At the r²SCAN+rVV10 level, Pca2_1 ZrO2:Ge with 6.25% Ge on the cation sublattice and 3.12% uncompensated O vacancies on the O sublattice (relaxed lattice parameters and positions (zero stress), one Zr30Ge2O62 SQS, no configurational averaging) (remark: not checked against measurements) shows a Hill bulk modulus, BH of 168 GPa and a Hill shear modulus, GH of 94 GPa. At the r²SCAN level, La- and Ta-codoped o-HfO2 (Pca2₁), La at 3.12% and Ta at 3.12% of the cation sublattice (relaxed lattice parameters and positions (zero stress), one Hf30LaTaO64 SQS, no configurational averaging) (remark: not checked against measurements) shows a Hill bulk modulus, BH of 212 GPa and a Hill shear modulus, GH of 113 GPa. According to HSE, manganese-doped HfO2 in the polar Pca2_1 phase, Mn on 6.25% of cation sites with compensating V_O on 3.12% of O sites (relaxed lattice parameters and positions (zero stress), one Hf30Mn2O62 SQS, no configurational averaging) (remark: not checked against measurements) has a Hill bulk modulus, BH of 204 GPa and a Hill shear modulus, GH of 103 GPa. At the r²SCAN+rVV10 level, polar orthorhombic (Pca21) HfO2 with Cr on 12.5% of the cation sites and compensating vacancies on 3.12% of the O sites (stress-free, one quasi-random Hf28Cr4O62 cell) (remark: not checked against measurements) shows a Hill bulk modulus, BH of 217 GPa and a Hill shear modulus, GH of 101 GPa. At the r²SCAN+rVV10 level, Pca21-phase HfO2 with yttrium on 6.25% of its cation sites, 1.56% of its O sites vacant to compensate and a further 3.12% vacant without compensation (relaxed lattice parameters and positions (zero stress), one Hf30Y2O61 SQS, no configurational averaging) (remark: not checked against measurements; an electronic state is unsure) shows a Hill bulk modulus, BH of 213 GPa and a Hill shear modulus, GH of 108 GPa. At the r²SCAN+rVV10 level, Sb-doped tetragonal (P42/nmc) ZrO2 with Sb on 18.8% of cation sites and compensating vacancies on 4.69% of O sites (relaxed lattice parameters and positions (zero stress), one Zr26Sb6O61 SQS, no configurational averaging) (remark: not checked against measurements; the tetragonal cell is distorted, and is tetragonal only on average) shows a Hill bulk modulus, BH of 163 GPa and a Hill shear modulus, GH of 64 GPa. According to r²SCAN+rVV10, Y,Ga-codoped m-ZrO2 (P21/c), 6.25% Y and 6.25% Ga per cation site, compensating V_O on 3.12% of O sites (relaxed lattice parameters and positions (zero stress), one Zr28Y2Ga2O62 SQS, no configurational averaging) (remark: not checked against measurements) has a Hill bulk modulus, BH of 155 GPa and a Hill shear modulus, GH of 83 GPa. At the r²SCAN+rVV10 level, O-deficient Sn-doped monoclinic ZrO2 (P21/c), 6.25% of cations replaced by Sn and 3.12% of O sites vacant without charge compensation (relaxed lattice parameters and positions (zero stress), one Zr30Sn2O62 SQS, no configurational averaging) (remark: not checked against measurements) shows a Hill bulk modulus, BH of 147 GPa and a Hill shear modulus, GH of 85 GPa. According to HSE, Zn- and W-codoped o-ZrO2 (Pca2₁), Zn at 3.12% and W at 3.12% of the cation sublattice (relaxed lattice parameters and positions (zero stress), one Zr30ZnWO64 SQS, no configurational averaging) (remark: not checked against measurements) has a Hill bulk modulus, BH of 181 GPa and a Hill shear modulus, GH of 99 GPa. At the r²SCAN+rVV10 level, yttrium and tantalum co-doped tetragonal-phase HfO2 (P42/nmc), at 12.5% and 12.5% of cation sites, respectively (relaxed lattice parameters and positions (zero stress), one Hf24Y4Ta4O64 SQS, no configurational averaging) (remark: not checked against measurements; the tetragonal cell is distorted, and is tetragonal only on average) shows a Hill bulk modulus, BH of 207 GPa and a Hill shear modulus, GH of 55 GPa. At the r²SCAN+rVV10 level, Pca2₁ Hf0.5Zr0.5O2 with 3.12% Te on the cation sites (relaxed lattice parameters and positions (zero stress), one Zr16Hf15TeO64 SQS, no configurational averaging) (remark: not checked against measurements) shows a Hill bulk modulus, BH of 216 GPa and a Hill shear modulus, GH of 113 GPa. At the r²SCAN+rVV10 level, Cr-substituted m-phase Hf0.5Zr0.5O2 (P21/c) with a Cr cation fraction of 18.8% and a compensating O-vacancy fraction of 4.69% (relaxed lattice parameters and positions (zero stress), one Hf13Zr13Cr6O61 SQS, no configurational averaging) (remark: not checked against measurements; the atoms moved further after the cell was relaxed, which leaves some stress) shows a Hill bulk modulus, BH of 184 GPa and a Hill shear modulus, GH of 83 GPa. At the HSE level, Y- and Ta-codoped o-Hf0.5Zr0.5O2 (Pca2₁), Y at 12.5% and Ta at 12.5% of the cation sublattice (relaxed lattice parameters and positions (zero stress), one Hf12Zr12Y4Ta4O64 SQS, no configurational averaging) (remark: not checked against measurements) shows a Hill bulk modulus, BH of 192 GPa and a Hill shear modulus, GH of 104 GPa. At the LDA level, antimony-doped Hf0.5Zr0.5O2 in the polar Pca2_1 phase, Sb on 18.8% of cation sites with compensating V_O on 4.69% of O sites (relaxed lattice parameters and positions (zero stress), one Hf13Zr13Sb6O61 SQS, no configurational averaging) (remark: not checked against measurements; uncertain, as one strain is very soft) shows a Hill bulk modulus, BH of 179 GPa and a Hill shear modulus, GH of 86 GPa. According to HSE, scandium-doped HfO2 in the polar Pca2_1 phase, Sc on 6.25% of cation sites with compensating V_O on 1.56% of O sites (relaxed lattice parameters and positions (zero stress), one Hf30Sc2O63 SQS, no configurational averaging) (remark: not checked against measurements) has a Hill bulk modulus, BH of 216 GPa and a Hill shear modulus, GH of 112 GPa. According to GGA-PBEsol, polar orthorhombic (Pca21) HfO2 with Bi on 6.25% of the cation sites and compensating vacancies on 1.56% of the O sites (stress-free, one quasi-random Hf30Bi2O63 cell) (remark: not checked against measurements) has a Hill bulk modulus, BH of 202 GPa and a Hill shear modulus, GH of 102 GPa. According to r²SCAN+rVV10, monoclinic (P21/c) Hf0.5Zr0.5O2 with W on 12.5% of the cation sites and compensating vacancies on 6.25% of the cation sites (stress-free, one quasi-random Zr14Hf12W4O64 cell) (remark: not checked against measurements) has a Hill bulk modulus, BH of 157 GPa and a Hill shear modulus, GH of 79 GPa. At the LDA level, Hf0.5Zr0.5O2 in the polar orthorhombic phase (space group Pca2_1, No. 29) with uncompensated V_O on 6.25% of O sites (relaxed lattice parameters and positions (zero stress), one Hf16Zr16O60 SQS, no configurational averaging) (remark: not checked against measurements) shows a Hill bulk modulus, BH of 204 GPa and a Hill shear modulus, GH of 106 GPa. According to r²SCAN, Ca- and W-codoped o-Hf0.5Zr0.5O2 (Pca2₁), Ca at 6.25% and W at 6.25% of the cation sublattice (relaxed lattice parameters and positions (zero stress), one Hf14Zr14Ca2W2O64 SQS, no configurational averaging) (remark: not checked against measurements) has a Hill bulk modulus, BH of 188 GPa and a Hill shear modulus, GH of 101 GPa. According to r²SCAN+rVV10, tetragonal (P42/nmc) HfO2 with Nb on 12.5% of the cation sites and N on 6.25% of the anion sites (stress-free, one quasi-random Hf28Nb4O60N4 cell) (remark: not checked against measurements; the tetragonal cell is distorted, and is tetragonal only on average) has a Hill bulk modulus, BH of 179 GPa and a Hill shear modulus, GH of 48 GPa. At the r²SCAN+rVV10 level, monoclinic (P21/c) HfO2 with Pb on 6.25% of the cation sites and compensating vacancies on 3.12% of the O sites (stress-free, one quasi-random Hf30Pb2O62 cell) (remark: not checked against measurements) shows a Hill bulk modulus, BH of 190 GPa and a Hill shear modulus, GH of 90 GPa. At the r²SCAN+rVV10 level, Pca2₁ HfO2 with 6.25% Sn on the cation sites (relaxed lattice parameters and positions (zero stress), one Hf30Sn2O64 SQS, no configurational averaging) (remark: not checked against measurements) shows a Hill bulk modulus, BH of 217 GPa and a Hill shear modulus, GH of 118 GPa. According to r²SCAN+rVV10, polar orthorhombic (Pca21) HfO2 with Zr on 25% of the cation sites, with the dopants filling adjacent cation planes in turn, normal to the polar phase's a axis (stress-free, Hf24Zr8O64 cell) (remark: not checked against measurements) has a Hill bulk modulus, BH of 225 GPa and a Hill shear modulus, GH of 119 GPa. At the r²SCAN+rVV10 level, Ba- and Ta-codoped o-Hf0.5Zr0.5O2 (Pca2₁), Ba at 6.25% and Ta at 12.5% of the cation sublattice (relaxed lattice parameters and positions (zero stress), one Hf13Zr13Ta4Ba2O64 SQS, no configurational averaging) (remark: not checked against measurements) shows a Hill bulk modulus, BH of 188 GPa and a Hill shear modulus, GH of 98 GPa.